Simulation summary

crystal & symmetry & system & measured & functional & remark & result \\
\hline
NbAu & P4/mmm, no. 123 & - & - & AM05 & - & DOS near EF (about ±0.2 eV) 0.865 states/eV per atom; average band velocity magnitude at EF 5.356 10⁵ m/s \\
KO & Cmce & - & - & B1WC & - & theoretical direct gap Eg,dir 3.932 eV \\
B2 InP & - & - & InP (F-43m): formation enthalpy = -88.7 kJ/mol (298 K) & HSE06 & doubtful: it includes the strain energy of another functional's geometry & formation enthalpy 0.44 eV atom⁻¹ \\
Hg2Pb3SSe4 & R3m, no. 160 & - & - & PBEsol & - & atomic volume 33.0 Å³ per atom \\
Y2Pt6Al & C2/m & - & - & r²SCAN & - & lattice parameter along the a axis 9.600 Å; unit cell dimension b 5.579 Å; lattice parameter c 6.244 Å; ρ 14.09 g/cm3; mean nearest-neighbour distance 2.586 Å; β angle of the conventional unit cell 104.2 ° \\
TiNb3Co7Pt & R3m, no. 160 & - & - & PET-OMat-S (machine-learned potential) & - & formation enthalpy -0.24 eV atom⁻¹ \\
Sc3RuIr2Al3 & P-62m, no. 189 & - & - & vdW-DF3-opt1 & doubtful & DOS near EF (about ±0.2 eV) 0.773 states/eV per atom \\
Be3CdHg3S7 & R3m & -1% uniaxial strain along [0001] & - & PBEsol & - & hole conductivity effective mass (directional harmonic mean) 0.251 m_0; strain energy 0.782 meV/atom; tension-positive uniaxial stress -1.194 GPa \\
Hf2Ir2Zn & P4/mbm, no. 127 & - & - & TM & doubtful: it includes the strain energy of another functional's geometry & formation enthalpy -0.57 eV atom⁻¹ \\
Hf4FeCu3 & P4/mmm, no. 123 & - & - & PBEsol & - & magnetic moment per atom 0.05 μB/atom \\
Sc2BiS & R-3m, no. 166 & - & - & PBEsol & - & softest optical mode frequency at q = 0 (negative if unstable) 127.8 1/cm \\
SnTeS4 & P-1 & -0.5% biaxial strain in the (100) plane & - & rev-vdW-DF2 & - & CBM effective mass 0.56 m_0 \\
NbCoNiAl & F-43m & -0.5% biaxial strain in the (001) plane & - & PBEsol & - & magnetic moment per atom 0.18 μB/atom \\
HgBe3S3Se & Pmm2, no. 25 & - & - & PET-OMat-S (machine-learned potential) & - & B0 75 GPa \\
LiFe2B2 & I4/mmm, no. 139 & fixed MgFe2B2 cell & - & LDA & - & DOS near EF (about ±0.4 eV) 0.564 states/eV per atom; maximum atom-resolved spin moment 1.470 μ_B; magnetocrystalline anisotropy energy (positive for an easy axis) 0.092 meV/atom; magnetocrystalline anisotropy energy per unit volume (positive values favor an easy axis) 1.552 MJ/m³; μ_orb of the most magnetic element 0.049 μ_B \\
hexagonal close-packed Ni & - & - & - & MACE-MPA-0 (machine-learned potential) & without LO-TO splitting & highest optical phonon frequency at Γ 284 1/cm \\
AgAl3 & P63/mmc & - & - & r²SCAN & - & ρ 4.379 g/cm3; mean nearest-neighbour distance 2.639 Å; lattice parameter along the a axis 4.501 Å; lattice parameter c 8.162 Å; mean Ag-site bond distance (CN = 11) 2.806 Å \\
BaPbSc4O8 & Pm, no. 6 & - & - & LDA & doubtful: it includes the strain energy of another functional's geometry & formation enthalpy -3.30 eV atom⁻¹ \\
RbUO3Cl & P2_1/m, no. 11 & uniaxial ε_[100] = +3%, ε⊥ = 0 & - & r²SCAN & - & theoretical band-gap energy 2.10 eV \\
FePd2Cu & I4/mmm, no. 139 & parallel spins & - & LDA & - & atomic volume 12.8 Å³ per atom \\
Ta3B4 & Immm, no. 71 & - & - & PET-OMat-S (machine-learned potential) & - & formation enthalpy -0.77 eV atom⁻¹ \\
Ni2Te & P63/mmc & - & - & SevenNet-l3i5 (machine-learned potential) & - & formation enthalpy 0.05 eV atom⁻¹ \\
Ti3Nb3Pd2 & R32, no. 155 & - & - & HSE06 & - & DOS near EF (about ±0.2 eV) 0.503 states/eV per atom \\
Ag2ZrCl6 & R-3, no. 148 & - & - & r2SCAN+D3(BJ) & doubtful & CBM effective mass 1.67 m_0 \\
CdZn2Se3 & P3m1 & - & - & PBEsol & - & B0 59 GPa \\
hexagonal K3Bi & P6_3/mmc, no. 194 & pressurized to 1 GPa & - & PBEsol & - & volumetric change -7.085 % \\
MgHfPb2O6 & F-43m, no. 216 & - & - & DD-RSH-CAM & - & theoretical band-gap energy 3.55 eV \\
MgMn2Sn2O5 & Cm, no. 8 & - & - & PBEsol & not the ground state & maximum atom-resolved spin moment 3.929 μ_B \\
C16H6N4O4 & P21 & at 1.5 GPa & - & r2SCAN+D3(BJ) & - & softest optical mode frequency at q = 0 (negative if unstable) 33.43 1/cm \\
Zr4MoGa & P4/mcc, no. 124 & - & - & MACE-MPA-0 (machine-learned potential) & - & B0 102 GPa \\
IrGa2O6 & Pnnm, no. 58 & - & - & HSE06 & doubtful: it includes the strain energy of another functional's geometry & formation enthalpy -1.15 eV atom⁻¹ \\
Cu9AuSn2 & P4/mmm, no. 123 & fixed Pd9AuSn2 cell & - & r²SCAN & - & DOS near EF (about ±0.4 eV) 0.322 states/eV per atom \\